Relaxed structures from a DFT study of interstitial H near the interface of SiO2 on the polar faces of 4H-SiC (model 3)

They can include metastable forms and reference structures, such as a clean host or a free molecule. Learned potentials proposed many of the starting structures, and made any amorphous part.

A periodic cell (C91H9O62Si119, charge -1), relaxed in r2SCAN:
281
Lattice="11.0972 0 0 -0.4268 11.089 0 -0.2774 0.1456 26.3739" pbc="T T T"
C 4.115 4.502 0.595
C 3.267 7.49 0.574
C 0.031 0.059 0.734
C 8.025 0.795 0.657
C 5.022 1.532 0.685
C 1.952 2.191 0.739
C 10.122 3.019 0.714
C 7.126 3.769 0.667
C 1.147 5.227 0.731
C 6.306 6.714 0.745
C 5.502 9.651 0.661
C 9.291 5.974 0.777
C 0.327 8.179 0.777
C 8.504 8.988 0.804
C 2.409 10.416 0.827
Si 3.708 2.758 1.226
Si 9.765 1.271 1.263
Si 6.73 2.033 1.3
Si 0.719 3.505 1.325
Si 8.841 4.249 1.31
Si 5.842 4.988 1.296
Si 2.858 5.746 1.257
Si 8.023 7.209 1.331
Si 5.006 7.946 1.288
Si 4.182 10.89 1.27
Si -0.111 6.462 1.357
Si 2.023 8.663 1.362
Si 10.223 9.451 1.395
Si 7.168 10.19 1.356
Si 1.619 0.55 1.607
C 9.724 1.283 3.185
C 6.721 2.028 3.185
C 3.716 2.767 3.152
C 0.74 3.505 3.216
C 8.848 4.243 3.202
C 5.852 4.986 3.182
C 2.878 5.736 3.166
C -0.103 6.464 3.238
C 8.011 7.221 3.215
C 5.003 7.946 3.183
C 2.034 8.67 3.246
C 7.159 10.169 3.225
C 4.163 10.893 3.183
C 10.171 9.431 3.268
C 1.609 0.55 3.395
Si 6.294 0.305 3.838
Si 8.433 2.516 3.829
Si 5.43 3.262 3.812
Si 2.451 4.007 3.822
Si 7.57 5.48 3.83
Si 4.577 6.22 3.825
Si 6.718 8.437 3.838
Si 3.338 1.054 3.877
Si 0.306 1.799 3.898
Si 10.558 4.742 3.854
Si 1.604 6.949 3.865
Si 9.72 7.701 3.871
Si 3.737 9.174 3.851
Si 0.764 9.892 3.933
Si 8.874 10.66 3.862
C 6.294 0.303 5.726
C 8.431 2.518 5.724
C 5.436 3.263 5.709
C 2.455 4.006 5.724
C 10.565 4.744 5.746
C 7.572 5.48 5.723
C 4.582 6.22 5.719
C 6.717 8.432 5.728
C 3.736 9.178 5.743
C 8.866 10.656 5.749
C 3.325 1.053 5.76
C 0.316 1.794 5.774
C 1.606 6.955 5.755
C 9.715 7.7 5.757
C 0.761 9.908 5.8
Si 6.718 2.031 6.348
Si 1.608 0.56 6.4
Si 9.709 1.293 6.38
Si 3.736 2.782 6.369
Si 0.75 3.52 6.387
Si 8.857 4.248 6.359
Si 5.862 4.988 6.351
Si 2.884 5.725 6.377
Si -0.102 6.469 6.388
Si 8.003 7.203 6.367
Si 5.011 7.94 6.367
Si 2.037 8.674 6.404
Si 10.144 9.423 6.399
Si 7.15 10.157 6.357
Si 4.167 10.9 6.377
C 9.713 1.292 8.25
C 6.714 2.03 8.227
C 3.729 2.782 8.248
C 8.863 4.251 8.236
C 5.861 4.988 8.232
C 8.011 7.206 8.245
C 5.006 7.935 8.249
C 7.149 10.152 8.23
C 1.603 0.562 8.287
C 0.753 3.519 8.273
C 2.881 5.726 8.264
C -0.097 6.477 8.274
C 2.031 8.679 8.288
C 10.151 9.43 8.277
C 4.157 10.896 8.252
Si 10.986 0.069 8.925
Si 8.005 0.792 8.852
Si 4.997 1.54 8.87
Si 2.035 2.291 8.922
Si 10.135 3.016 8.896
Si 7.152 3.763 8.858
Si 4.157 4.496 8.907
Si 1.177 5.244 8.919
Si 9.294 5.974 8.895
Si 6.301 6.711 8.875
Si 3.302 7.442 8.922
Si 0.324 8.199 8.941
Si 8.445 8.936 8.888
Si 5.441 9.66 8.874
Si 2.451 10.406 8.915
C 8 0.782 10.712
C 4.982 1.532 10.745
C 7.153 3.755 10.722
C 6.311 6.712 10.746
C 10.981 0.082 10.828
C 2.039 2.298 10.824
C 10.129 3.013 10.776
C 4.158 4.499 10.8
C 1.17 5.247 10.812
C 9.308 5.976 10.776
C 3.292 7.436 10.826
C 8.463 8.942 10.76
C 5.439 9.651 10.753
C 2.444 10.406 10.806
C 0.329 8.211 10.856
Si 6.712 2.016 11.279
Si 1.601 0.57 11.439
Si 9.656 1.307 11.432
Si 0.727 3.523 11.423
Si 8.842 4.258 11.414
Si 5.899 4.987 11.394
Si 8.027 7.206 11.385
Si 5.02 7.917 11.388
Si 7.161 10.148 11.35
Si 4.163 10.886 11.385
Si 3.758 2.786 11.473
Si 2.868 5.703 11.481
Si -0.101 6.479 11.471
Si 2.041 8.694 11.495
Si 10.144 9.452 11.491
C 6.692 1.969 13.074
C 5.911 4.987 13.221
C 8.055 7.256 13.208
C 7.148 10.133 13.21
C 1.604 0.601 13.323
C 0.7 3.528 13.3
C 8.836 4.274 13.259
C 5.026 7.88 13.257
C 4.176 10.867 13.265
C 9.597 1.313 13.354
C 3.792 2.783 13.44
C 2.858 5.68 13.427
C -0.083 6.49 13.387
C 2.071 8.714 13.437
C 10.17 9.487 13.448
Si 6.317 0.302 13.747
Si 0.224 1.808 13.847
Si 6.752 8.389 13.783
Si 3.363 1.028 13.907
Si 8.22 2.635 13.911
Si 5.654 3.277 13.905
Si 10.487 4.76 13.922
Si 4.638 6.126 13.874
Si 2.387 3.917 14.04
Si 1.632 6.983 14.042
Si 9.691 7.721 13.969
Si 3.849 9.143 13.969
Si 8.782 10.665 13.967
Si 7.607 5.579 14.079
Si 0.806 10.002 14.056
O 6.417 0.324 15.38
C 6.953 3.118 15.357
H 9.616 7.671 15.45
O 6.708 8.309 15.412
O 3.438 0.841 15.534
O 0.089 1.873 15.465
O 4.717 5.941 15.494
O 10.348 4.812 15.566
O 4.204 9.094 15.612
O 8.486 10.632 15.611
O 2.068 3.629 15.683
O 1.747 7.142 15.693
O 1.022 10.242 15.71
H 6.665 2.276 15.963
H 7.167 3.964 16.001
Si 7.128 10.977 16.444
Si 1.025 2.645 16.526
Si 5.558 8.703 16.474
Si 2.413 0.162 16.584
Si 4.701 6.021 17.082
Si 10.555 4.867 17.15
O 1.719 1.436 17.335
Si 1.868 6.748 17.256
O 6.331 9.858 17.326
O 7.912 1.087 17.459
O 5.262 7.487 17.499
O 0.041 3.409 17.564
O 0.611 5.861 17.614
O 3.183 5.889 17.584
O 5.5 4.811 17.776
O 2.744 10.534 17.81
O 9.341 5.466 18.055
O 1.824 7.897 18.402
Si 7.602 1.6 18.932
O 7.046 3.116 18.969
Si 5.751 4.061 19.174
Si 9.649 6.276 19.448
O 10.511 7.668 19.431
Si 2.593 10.53 19.419
O 4.493 3.15 19.64
O 6.523 0.641 19.69
Si 0.915 8.238 19.707
O 8.996 1.552 19.762
O 1.162 9.848 19.841
O 3.835 9.604 19.928
O 8.202 6.69 20.023
O 3.079 0.931 20.071
O 6.034 5.179 20.309
O 10.449 5.202 20.384
O 5.877 7.839 20.501
Si 3.867 2.165 20.77
Si 6.787 6.531 20.768
Si 4.784 8.909 21.035
O 1.369 7.635 21.158
Si 6.286 0.571 21.302
Si 9.055 1.671 21.364
O 5.038 1.516 21.689
O 2.944 3.039 21.765
O 9.405 3.179 21.781
Si 10.359 4.477 21.819
O 5.595 10.127 21.759
O 10.14 0.664 21.999
O 7.615 1.208 21.977
O 3.827 8.101 22.049
O 2.769 5.686 22.088
Si 2.466 7.269 22.288
O 0.691 4.094 22.446
O 7.108 6.362 22.355
Si 2.292 4.236 22.624
O 9.646 5.519 22.808
O 8.733 9.647 23.244
Si 8.252 5.99 23.423
Si 9.501 11.064 23.436
O 2.013 7.597 23.85
O -0.128 11.018 24.107
O 2.697 4.188 24.209
O 8.669 7.285 24.278
Si 8.056 8.744 24.407
O 9.031 0.839 24.458
O 7.746 4.931 24.507
O 6.45 8.62 24.512
O 5.267 4.123 24.602
O 7.145 2.439 24.65
O 4.075 6.405 24.745
O 3.959 9.114 24.672
O 5.961 11.108 24.652
Si 3.166 7.734 25.039
Si 3.909 4.824 25.104
Si 7.592 0.999 25.18
Si 6.747 3.88 25.193
Si 5.383 9.679 25.181
Si 0.818 0.395 25.555
O 1.358 1.97 25.69
O 8.542 9.436 25.777
O 1.742 10.552 25.775
H 4.751 1.661 25.96
H 9.879 3.189 25.989
H 0.817 5.368 26.006
H 6.048 6.856 26.024
H 9.05 6.134 26.062
H 0.048 8.335 26.053

A periodic cell (C91H9O62Si119, charge +1), relaxed in HSE06:
281
Lattice="11.0972 0 0 -0.4268 11.089 0 -0.2774 0.1456 26.3739" pbc="T T T"
C 4.114 4.508 0.61
C 3.271 7.497 0.591
C 8.029 0.802 0.676
C 5.025 1.54 0.706
C 10.125 3.028 0.735
C 7.129 3.777 0.682
C 5.504 9.659 0.683
C 0.035 0.069 0.754
C 1.953 2.196 0.752
C 1.15 5.235 0.751
C 9.292 5.983 0.796
C 6.307 6.723 0.767
C 0.33 8.187 0.796
C 8.509 8.992 0.817
C 2.408 10.426 0.837
Si 3.709 2.765 1.238
Si 9.768 1.279 1.276
Si 6.733 2.041 1.31
Si 0.723 3.512 1.34
Si 8.843 4.257 1.321
Si 5.842 4.995 1.303
Si 2.861 5.754 1.266
Si 8.024 7.219 1.349
Si 5.007 7.955 1.301
Si 4.183 10.898 1.282
Si -0.109 6.47 1.369
Si 2.026 8.672 1.373
Si 10.226 9.46 1.407
Si 7.172 10.196 1.365
Si 1.622 0.559 1.624
C 9.727 1.291 3.202
C 6.724 2.036 3.201
C 3.718 2.776 3.168
C 0.744 3.514 3.234
C 8.851 4.251 3.218
C 5.855 4.994 3.196
C 2.881 5.745 3.18
C 8.013 7.23 3.235
C 5.006 7.955 3.2
C 7.163 10.176 3.24
C 4.165 10.902 3.199
C -0.101 6.474 3.255
C 2.038 8.68 3.261
C 10.175 9.441 3.286
C 1.612 0.559 3.415
Si 6.298 0.312 3.839
Si 8.436 2.523 3.831
Si 5.433 3.27 3.814
Si 2.455 4.016 3.825
Si 7.572 5.489 3.832
Si 4.58 6.229 3.826
Si 6.72 8.446 3.842
Si 3.342 1.063 3.881
Si 0.308 1.808 3.902
Si 10.561 4.75 3.856
Si 1.608 6.958 3.866
Si 9.723 7.711 3.874
Si 3.74 9.183 3.855
Si 0.767 9.9 3.939
Si 8.877 10.668 3.866
C 6.298 0.31 5.735
C 8.434 2.527 5.733
C 5.439 3.271 5.717
C 2.459 4.016 5.733
C 7.575 5.489 5.733
C 4.585 6.23 5.728
C 6.72 8.442 5.739
C 3.329 1.062 5.771
C 0.319 1.804 5.785
C 10.569 4.754 5.755
C 1.611 6.965 5.763
C 9.719 7.71 5.768
C 3.739 9.188 5.753
C 0.763 9.917 5.814
C 8.868 10.664 5.761
Si 6.721 2.037 6.338
Si 8.861 4.257 6.346
Si 5.863 4.997 6.338
Si 1.611 0.57 6.394
Si 9.713 1.302 6.373
Si 3.739 2.791 6.362
Si 0.755 3.529 6.38
Si 2.887 5.734 6.368
Si -0.096 6.48 6.379
Si 8.007 7.214 6.355
Si 5.012 7.95 6.359
Si 2.041 8.684 6.399
Si 10.146 9.433 6.396
Si 7.154 10.165 6.352
Si 4.17 10.908 6.371
C 6.718 2.035 8.228
C 8.869 4.261 8.237
C 5.862 4.998 8.233
C 8.015 7.218 8.249
C 7.154 10.159 8.24
C 1.607 0.573 8.293
C 9.717 1.3 8.255
C 3.732 2.791 8.251
C 0.758 3.53 8.278
C 2.884 5.737 8.267
C -0.089 6.49 8.276
C 5.008 7.947 8.253
C 2.035 8.69 8.292
C 10.152 9.44 8.288
C 4.16 10.905 8.256
Si 8.009 0.798 8.84
Si 7.154 3.767 8.822
Si 6.303 6.725 8.846
Si 10.992 0.079 8.916
Si 4.997 1.549 8.855
Si 2.039 2.3 8.912
Si 10.143 3.022 8.871
Si 4.156 4.505 8.883
Si 1.182 5.255 8.906
Si 9.304 5.988 8.864
Si 3.304 7.454 8.91
Si 0.33 8.212 8.931
Si 8.448 8.945 8.878
Si 5.443 9.672 8.865
Si 2.455 10.417 8.905
C 8.004 0.786 10.711
C 4.983 1.545 10.739
C 7.157 3.763 10.7
C 6.316 6.726 10.735
C -0.113 0.093 10.831
C 2.042 2.312 10.826
C 10.141 3.016 10.771
C 4.151 4.508 10.797
C 1.177 5.259 10.81
C 9.317 5.991 10.764
C 3.295 7.448 10.822
C 8.467 8.953 10.784
C 5.441 9.663 10.753
C 2.449 10.422 10.803
C 0.334 8.226 10.856
Si 6.711 2.016 11.249
Si 8.867 4.254 11.307
Si 5.878 4.992 11.294
Si 8.036 7.227 11.319
Si 1.607 0.582 11.43
Si 9.66 1.307 11.419
Si 0.74 3.539 11.412
Si 5.015 7.935 11.368
Si 7.153 10.161 11.35
Si 4.165 10.901 11.375
Si 3.759 2.788 11.462
Si 2.87 5.724 11.473
Si -0.08 6.496 11.455
Si 2.048 8.714 11.482
Si 10.16 9.468 11.488
C 6.698 1.977 13.048
C 8.855 4.277 13.212
C 5.9 4.992 13.181
C 8.058 7.236 13.247
C 5.027 7.89 13.241
C 7.149 10.131 13.222
C 1.606 0.622 13.314
C 9.598 1.331 13.348
C 0.697 3.548 13.294
C 4.184 10.888 13.26
C 3.803 2.803 13.442
C 2.869 5.694 13.431
C -0.063 6.508 13.38
C 2.08 8.74 13.42
C 10.169 9.5 13.447
Si 7.592 5.519 13.492
Si 6.318 0.317 13.749
Si 0.233 1.822 13.841
Si 6.724 8.405 13.795
Si 3.363 1.039 13.912
Si 8.225 2.616 13.875
Si 5.654 3.253 13.888
Si 10.519 4.79 13.92
Si 4.626 6.163 13.876
Si 2.388 3.932 14.041
Si 1.657 7.02 14.04
Si 9.745 7.74 13.977
Si 3.853 9.171 13.954
Si 8.783 10.679 13.976
Si 0.819 10.026 14.058
C 7.016 3.252 15.287
O 6.458 0.454 15.368
O 0.079 1.898 15.449
O 6.722 8.223 15.41
O 3.432 0.852 15.531
O 10.188 4.85 15.535
O 4.855 5.912 15.468
H 9.631 7.682 15.451
O 4.252 9.119 15.576
O 8.48 10.652 15.606
O 2.049 3.649 15.664
H 7.263 4.219 15.744
O 1.781 7.219 15.671
O 1.02 10.269 15.698
H 6.818 2.575 16.105
Si 7.134 11.038 16.443
Si 1.012 2.666 16.517
Si 5.575 8.701 16.463
Si 2.406 0.184 16.592
Si 10.515 4.902 17.124
Si 4.709 6.016 17.071
Si 1.87 6.778 17.232
O 1.707 1.464 17.318
O 6.345 9.878 17.262
O 7.914 1.131 17.458
O 0.011 3.449 17.511
O 0.592 5.897 17.481
O 3.174 5.879 17.478
O 5.245 7.494 17.474
O 5.502 4.819 17.771
O 2.725 10.548 17.807
O 9.33 5.512 18.039
O 1.84 7.862 18.422
Si 7.612 1.623 18.951
O 7.047 3.135 18.957
Si 5.751 4.072 19.186
O 10.524 7.666 19.418
Si 2.592 10.543 19.426
Si 9.633 6.298 19.46
O 4.492 3.164 19.63
O 6.533 0.656 19.679
Si 0.922 8.234 19.724
O 9.008 1.566 19.763
O 1.168 9.843 19.827
O 3.841 9.624 19.914
O 8.185 6.726 20.004
O 3.073 0.949 20.055
O 6.037 5.202 20.295
O 10.417 5.203 20.37
O 5.861 7.849 20.501
Si 3.86 2.181 20.765
Si 6.782 6.553 20.774
Si 4.779 8.93 21.036
O 1.366 7.641 21.171
Si 6.289 0.588 21.293
Si 9.067 1.671 21.371
O 5.035 1.527 21.666
O 5.599 10.146 21.742
O 2.945 3.063 21.752
O 9.438 3.171 21.778
Si 10.362 4.485 21.817
O 10.13 0.647 22.007
O 7.613 1.234 21.96
O 3.812 8.14 22.046
O 2.788 5.71 22.093
O 7.115 6.368 22.349
Si 2.471 7.286 22.302
O 0.705 4.134 22.425
Si 2.303 4.26 22.62
O 9.636 5.518 22.8
O 8.761 9.638 23.275
Si 8.249 5.99 23.426
Si 9.505 11.064 23.455
O 2.026 7.607 23.863
O -0.124 11.051 24.125
O 2.705 4.199 24.203
O 8.665 7.278 24.286
Si 8.071 8.742 24.43
O 9.022 0.83 24.469
O 7.739 4.933 24.506
O 6.465 8.638 24.539
O 5.266 4.122 24.623
O 7.149 2.443 24.672
O 3.971 9.114 24.695
O 5.955 11.117 24.68
O 4.077 6.408 24.768
Si 3.909 4.827 25.111
Si 3.175 7.738 25.053
Si 7.59 1.003 25.195
Si 6.748 3.885 25.203
Si 5.39 9.685 25.201
Si 0.823 0.413 25.573
O 1.363 1.983 25.727
O 8.558 9.415 25.808
O 1.744 10.571 25.805
H 4.754 1.668 25.982
H 9.883 3.197 26.011
H 0.818 5.373 26.027
H 6.049 6.871 26.046
H 9.045 6.148 26.08
H 0.051 8.343 26.074

A periodic cell (C91H9O62Si119, net moment 1 μB), relaxed in HSE06:
281
Lattice="11.0972 0 0 -0.4268 11.089 0 -0.2774 0.1456 26.3739" pbc="T T T"
C 4.112 4.498 0.615
C 3.271 7.487 0.592
C 8.029 0.793 0.679
C 5.024 1.529 0.709
C 10.125 3.018 0.738
C 7.126 3.767 0.687
C 5.504 9.649 0.685
C 0.034 0.059 0.756
C 1.952 2.187 0.755
C 1.149 5.225 0.754
C 9.291 5.973 0.797
C 6.307 6.713 0.769
C 0.33 8.176 0.799
C 8.509 8.982 0.819
C 2.408 10.416 0.838
Si 3.708 2.754 1.246
Si 9.768 1.269 1.283
Si 6.732 2.03 1.317
Si 0.722 3.502 1.347
Si 8.842 4.247 1.327
Si 5.84 4.985 1.311
Si 2.86 5.744 1.273
Si 5.007 7.944 1.307
Si 4.182 10.888 1.288
Si -0.11 6.46 1.375
Si 8.024 7.208 1.354
Si 2.026 8.662 1.377
Si 10.226 9.45 1.413
Si 7.173 10.186 1.371
Si 1.622 0.548 1.629
C 9.726 1.281 3.204
C 6.723 2.026 3.204
C 3.718 2.766 3.171
C 0.743 3.503 3.236
C 8.85 4.241 3.22
C 5.854 4.984 3.199
C 2.881 5.734 3.183
C 8.013 7.22 3.236
C 5.005 7.945 3.202
C 7.163 10.166 3.242
C 4.164 10.892 3.201
C -0.101 6.463 3.257
C 2.037 8.669 3.263
C 10.175 9.43 3.288
C 1.612 0.548 3.417
Si 6.297 0.302 3.847
Si 8.435 2.514 3.839
Si 5.432 3.26 3.822
Si 2.454 4.006 3.833
Si 7.572 5.479 3.84
Si 4.58 6.219 3.835
Si 6.719 8.435 3.849
Si 3.342 1.053 3.889
Si 0.308 1.798 3.909
Si 10.561 4.74 3.864
Si 1.607 6.948 3.874
Si 9.723 7.7 3.882
Si 3.74 9.173 3.862
Si 0.767 9.89 3.945
Si 8.877 10.658 3.873
C 6.297 0.301 5.737
C 8.434 2.517 5.735
C 5.439 3.261 5.72
C 2.458 4.005 5.736
C 7.575 5.479 5.734
C 4.585 6.22 5.73
C 6.72 8.431 5.74
C 3.329 1.052 5.773
C 0.319 1.794 5.787
C 10.569 4.744 5.757
C 1.61 6.954 5.766
C 9.719 7.7 5.77
C 3.739 9.177 5.755
C 0.764 9.907 5.814
C 8.869 10.654 5.762
Si 6.721 2.029 6.348
Si 5.864 4.987 6.35
Si 1.611 0.559 6.402
Si 9.713 1.292 6.382
Si 3.739 2.781 6.371
Si 0.754 3.519 6.389
Si 8.86 4.247 6.358
Si 2.887 5.724 6.379
Si -0.097 6.469 6.389
Si 8.007 7.203 6.366
Si 5.013 7.939 6.368
Si 2.041 8.673 6.408
Si 10.147 9.422 6.403
Si 7.153 10.156 6.359
Si 4.17 10.898 6.379
C 6.718 2.027 8.231
C 8.868 4.251 8.239
C 5.863 4.987 8.236
C 8.015 7.207 8.25
C 7.153 10.15 8.238
C 1.607 0.562 8.294
C 9.717 1.291 8.256
C 3.732 2.782 8.253
C 0.757 3.519 8.28
C 2.885 5.726 8.27
C -0.091 6.478 8.278
C 5.009 7.936 8.255
C 2.035 8.679 8.294
C 10.153 9.43 8.286
C 4.16 10.895 8.258
Si 8.009 0.789 8.847
Si 7.155 3.76 8.842
Si 10.991 0.068 8.922
Si 4.999 1.539 8.864
Si 2.039 2.291 8.92
Si 10.14 3.015 8.886
Si 4.159 4.496 8.898
Si 1.181 5.244 8.915
Si 9.301 5.976 8.882
Si 6.305 6.712 8.863
Si 3.305 7.443 8.919
Si 0.329 8.201 8.938
Si 8.449 8.934 8.885
Si 5.444 9.661 8.872
Si 2.455 10.406 8.912
C 8.004 0.778 10.71
C 4.983 1.533 10.742
C 7.158 3.754 10.71
C 6.316 6.714 10.739
C -0.112 0.083 10.83
C 2.043 2.301 10.826
C 10.135 3.011 10.774
C 4.158 4.498 10.799
C 1.177 5.248 10.811
C 9.316 5.978 10.769
C 3.295 7.437 10.825
C 8.467 8.941 10.77
C 5.442 9.651 10.754
C 2.449 10.409 10.805
C 0.334 8.214 10.857
Si 6.714 2.011 11.259
Si 5.892 4.985 11.344
Si 7.16 10.149 11.347
Si 1.606 0.571 11.432
Si 9.66 1.303 11.423
Si 0.734 3.526 11.415
Si 8.857 4.253 11.362
Si 8.034 7.211 11.353
Si 5.021 7.919 11.375
Si 4.166 10.889 11.378
Si 3.761 2.783 11.466
Si 2.872 5.708 11.476
Si -0.089 6.482 11.46
Si 2.047 8.699 11.488
Si 10.153 9.455 11.487
C 6.698 1.967 13.054
C 8.85 4.271 13.227
C 5.907 4.984 13.191
C 8.061 7.243 13.211
C 5.03 7.878 13.245
C 7.151 10.126 13.213
C 1.607 0.607 13.315
C 9.598 1.318 13.347
C 0.7 3.534 13.293
C 4.183 10.872 13.261
C 3.801 2.788 13.439
C 2.865 5.681 13.429
C -0.07 6.495 13.38
C 2.08 8.723 13.427
C 10.172 9.49 13.443
Si 6.321 0.305 13.743
Si 0.23 1.81 13.838
Si 7.597 5.536 13.805
Si 6.744 8.389 13.781
Si 3.365 1.028 13.907
Si 8.226 2.621 13.882
Si 5.657 3.26 13.887
Si 10.505 4.77 13.916
Si 4.635 6.136 13.87
Si 2.389 3.919 14.035
Si 1.646 6.998 14.038
Si 9.718 7.727 13.962
Si 3.857 9.15 13.957
Si 8.784 10.668 13.966
Si 0.815 10.01 14.053
C 6.991 3.18 15.309
O 6.443 0.386 15.37
O 0.083 1.883 15.449
H 9.62 7.669 15.44
O 6.723 8.238 15.402
O 3.434 0.84 15.529
O 10.256 4.839 15.548
O 4.804 5.916 15.477
O 4.241 9.098 15.586
O 8.487 10.637 15.602
O 2.057 3.635 15.665
O 1.761 7.179 15.679
O 1.021 10.254 15.699
H 7.224 4.087 15.869
H 6.745 2.41 16.024
Si 7.136 11.001 16.436
Si 1.018 2.653 16.512
Si 5.578 8.688 16.457
Si 2.407 0.171 16.583
Si 10.537 4.885 17.132
Si 4.708 6.012 17.071
Si 1.869 6.764 17.24
O 1.711 1.449 17.317
O 6.35 9.853 17.279
O 7.911 1.099 17.456
O 0.026 3.428 17.526
O 0.607 5.873 17.546
O 3.181 5.886 17.52
O 5.262 7.481 17.479
O 5.497 4.807 17.773
O 2.725 10.542 17.809
O 9.342 5.489 18.047
O 1.832 7.874 18.414
Si 7.607 1.602 18.939
O 7.045 3.114 18.959
Si 5.753 4.06 19.179
O 10.522 7.663 19.429
Si 2.591 10.535 19.422
Si 9.64 6.288 19.455
O 4.495 3.155 19.641
O 6.527 0.642 19.681
Si 0.922 8.231 19.719
O 9.001 1.542 19.759
O 1.166 9.84 19.837
O 3.836 9.614 19.92
O 8.191 6.717 20.001
O 3.074 0.939 20.063
O 6.047 5.186 20.295
O 10.419 5.206 20.389
O 5.863 7.837 20.5
Si 3.863 2.17 20.769
Si 6.787 6.54 20.765
Si 4.78 8.917 21.032
O 1.371 7.635 21.169
Si 6.287 0.574 21.293
Si 9.063 1.655 21.363
O 5.036 1.514 21.674
O 5.598 10.133 21.744
O 2.947 3.049 21.762
O 9.437 3.156 21.769
Si 10.359 4.47 21.822
O 10.13 0.638 22.008
O 7.612 1.217 21.962
O 3.819 8.122 22.046
O 2.781 5.697 22.096
O 7.12 6.36 22.343
Si 2.472 7.275 22.3
O 0.702 4.115 22.432
Si 2.299 4.246 22.624
O 9.63 5.483 22.824
O 8.763 9.63 23.277
Si 8.243 5.979 23.428
Si 9.505 11.057 23.457
O 2.03 7.597 23.863
O -0.124 11.045 24.128
O 2.698 4.19 24.209
O 8.668 7.271 24.279
Si 8.072 8.734 24.431
O 9.022 0.82 24.473
O 7.712 4.94 24.516
O 6.467 8.631 24.54
O 5.255 4.094 24.631
O 7.159 2.439 24.675
O 3.975 9.101 24.696
O 5.955 11.111 24.684
O 4.078 6.393 24.77
Si 3.904 4.813 25.119
Si 3.177 7.725 25.056
Si 7.591 0.996 25.201
Si 6.74 3.875 25.211
Si 5.391 9.677 25.206
Si 0.822 0.403 25.578
O 1.363 1.973 25.73
O 8.559 9.403 25.809
O 1.743 10.561 25.805
H 4.752 1.659 25.986
H 9.883 3.186 26.014
H 0.818 5.363 26.03
H 6.049 6.859 26.049
H 9.044 6.137 26.082
H 0.051 8.333 26.076
